Computed values

formula, space group, system, theory, remark, result
CsCuUTeSe2, Cmcm, -, r²SCAN+rVV10, -, V/N 31.9 Å³/atom
Nb3Pt3Au2, P42/n, -, r²SCAN, -, formation enthalpy -0.41 eV/atom
Sr10AgO2(PO4)6, P-3, -, r²SCAN, -, elastic shear modulus 31 GPa; elastic modulus (E) 83 GPa
LiIrPd3Zn3, Cmme, (010) slab, r²SCAN, -, surface formation energy 1.59 J/m²
AgCuO2, C2/m, (10-1) slab, r²SCAN, -, surface formation energy 0.24 J/m²
Ra5Hf12N18, P-31m, -, r²SCAN, -, density ρ 11.19 g/cc; energy relative to competing phases 82 meV per atom; E_coh 6.42 eV/atom; D(EF) 0.12 per eV per atom
MgPt, P63/mmc, -, r²SCAN, -, density ρ 10.74 g/cc; E_coh 4.45 eV/atom; D(EF) 0.345 per eV per atom
CaEu4C3P2, Pnma, (010) surface, r²SCAN, "on (010), N next to Eu, H to P", r2SCAN dissociative adsorption energy of NH3 (adjacent fragments) -1.08 eV